[G0W0 with spin-orbit coupling] SnCa2Se4 (space group Cmmm): calculated bandgap = 1.6 eV
[HSE06] BaSCl (space group Immm): calculated bandgap = 3.4 eV